DFT results

r2SCAN+rVV10 predicts that FrPaAs2 (R-3m) has an electron effective mass for density of states calculations of 6.6 m₀, a conduction-band effective DOS at 300 K of 4.3e+20 cm^-3, an energy separation to the next conduction band of 0.14 eV, an effective hole mass of 1.2 m₀, a density of states effective mass of holes of 7.1 m₀ and an effective density of states in the valence band at 300 K of 4.8e+20 cm^-3.
DFT-r2SCAN predicts that Ca2GeB2O7 (P-421m) has an electron effective mass for density of states calculations of 0.61 m₀, a conduction-band effective DOS at 300 K of 1.2e+19 cm^-3, an energy separation to the next conduction band of 1.56 eV, an effective hole mass of 8.1 m₀, a density of states effective mass of holes of 18 m₀ and an effective density of states in the valence band at 300 K of 1.9e+21 cm^-3.
r2SCAN+rVV10 gives KCeSe4 (P4/nbm) an electron effective mass for density of states calculations of 4.4 m₀, a conduction-band effective DOS at 300 K of 2.3e+20 cm^-3, a separation between the lowest conduction band and the next one of the same spin of 0.00 eV, an effective hole mass of 29 m₀, a density of states effective mass of holes of 16 m₀ and an effective density of states in the valence band at 300 K of 1.5e+21 cm^-3.
r2SCAN+U gives SrZnCr(PO4)2 (P-1) an electron effective mass for density of states calculations of 0.70 m₀, a conduction-band effective DOS at 300 K of 1.5e+19 cm^-3, a separation between the lowest conduction band and the next one of the same spin of 0.13 eV, an effective hole mass of 13 m₀, a density of states effective mass of holes of 12 m₀ and an effective density of states in the valence band at 300 K of 1e+21 cm^-3.
DFT-r2SCAN predicts that BaCeCrN4 (P21/m) has an electron effective mass for density of states calculations of 11 m₀, a conduction-band effective DOS at 300 K of 8.8e+20 cm^-3, an energy separation to the next conduction band of 0.00 eV, an effective hole mass of 2.6 m₀, a density of states effective mass of holes of 7.2 m₀ and an effective density of states in the valence band at 300 K of 4.8e+20 cm^-3.
r2SCAN+U gives Zn2FeAl3O8 (R-3m) an electron effective mass for density of states calculations of 8.7 m₀, a conduction-band effective DOS at 300 K of 6.4e+20 cm^-3, a separation between the lowest conduction band and the next one of the same spin of 0.01 eV, an effective hole mass of 6.9 m₀, a density of states effective mass of holes of 14 m₀ and an effective density of states in the valence band at 300 K of 1.3e+21 cm^-3.
r2SCAN+rVV10 predicts that CsCdZnCl5 (C2/c) has an electron effective mass for density of states calculations of 0.46 m₀, a conduction-band effective DOS at 300 K of 7.9e+18 cm^-3, an energy separation to the next conduction band of 1.66 eV, an effective hole mass of 4.2 m₀, a density of states effective mass of holes of 8.2 m₀ and an effective density of states in the valence band at 300 K of 5.8e+20 cm^-3.
r2SCAN+U predicts that Sm2Co(SO4)2(TeO3)2 (P-1) has an electron effective mass for density of states calculations of 9.1 m₀, a conduction-band effective DOS at 300 K of 6.9e+20 cm^-3, a separation between the lowest conduction band and the next one of the same spin of 0.30 eV, an energy offset to the CBM of the other spin channel of 0.39 eV, an effective hole mass of 14 m₀ and a density of states effective mass of holes of 7.1 m₀.
r2SCAN+U gives RbMnAs2O7 (P-1) an electron effective mass for density of states calculations of 2.8 m₀, a conduction-band effective DOS at 300 K of 1.2e+20 cm^-3, a separation between the lowest conduction band and the next one of the same spin of 1.98 eV, an effective hole mass of 6.5 m₀, a density of states effective mass of holes of 7.1 m₀ and an effective density of states in the valence band at 300 K of 4.7e+20 cm^-3.
DFT-r2SCAN gives Na2Pb(BO3)2 (R-3) an electron effective mass for density of states calculations of 0.66 m₀, a conduction-band effective DOS at 300 K of 1.3e+19 cm^-3, an energy separation to the next conduction band of 4.28 eV, an effective hole mass of 4.8 m₀, a density of states effective mass of holes of 12 m₀ and an effective density of states in the valence band at 300 K of 1.1e+21 cm^-3.
DFT-r2SCAN predicts that GeAs4S8 (F-43m) has an electron effective mass for density of states calculations of 0.80 m₀, a conduction-band effective DOS at 300 K of 1.8e+19 cm^-3, an energy separation to the next conduction band of 1.21 eV, an effective hole mass of 0.72 m₀, a density of states effective mass of holes of 3.0 m₀ and an effective density of states in the valence band at 300 K of 1.3e+20 cm^-3.
DFT-r2SCAN predicts that Li6CaCl8 (Fm-3m) has an electron effective mass for density of states calculations of 0.89 m₀, a conduction-band effective DOS at 300 K of 2.1e+19 cm^-3, an energy separation to the next conduction band of 0.00 eV, an effective hole mass of 2.3 m₀, a density of states effective mass of holes of 7.3 m₀ and an effective density of states in the valence band at 300 K of 5e+20 cm^-3.
DFT-r2SCAN gives Na2YReN4 (I212121) an electron effective mass for density of states calculations of 0.94 m₀, a conduction-band effective DOS at 300 K of 2.3e+19 cm^-3, an energy separation to the next conduction band of 0.94 eV, an effective hole mass of 3.3 m₀, a density of states effective mass of holes of 7.1 m₀ and an effective density of states in the valence band at 300 K of 4.7e+20 cm^-3.
DFT-r2SCAN gives Zr3(AsO4)4(O2)2 (P-1) an electron effective mass for density of states calculations of 21 m₀, a conduction-band effective DOS at 300 K of 2.3e+21 cm^-3, a separation between the lowest conduction band and the next one of the same spin of 0.22 eV, an effective hole mass of 8.5 m₀, a density of states effective mass of holes of 9.3 m₀ and an effective density of states in the valence band at 300 K of 7.1e+20 cm^-3.
DFT-r2SCAN gives ZnTi(BO3)2 (P21/c) an electron effective mass for density of states calculations of 15 m₀, a conduction-band effective DOS at 300 K of 1.5e+21 cm^-3, an energy separation to the next conduction band of 0.00 eV, an effective hole mass of 3.2 m₀, a density of states effective mass of holes of 6.1 m₀ and an effective density of states in the valence band at 300 K of 3.8e+20 cm^-3.
r2SCAN+U gives Mg2Cr2O7 (C2/m) an electron effective mass for density of states calculations of 2.4 m₀, a conduction-band effective DOS at 300 K of 9.5e+19 cm^-3, a separation between the lowest conduction band and the next one of the same spin of 0.04 eV, an energy offset to the CBM of the other spin channel of 1.28 eV, an effective hole mass of 4.8 m₀ and a density of states effective mass of holes of 4.7 m₀.